First-principles data

Calculations on the (10-10) face of CdHgS2 (space group No. 166) (thickness t = 5.9 Å) with HSE06 yield an ionization energy of 4.9 eV.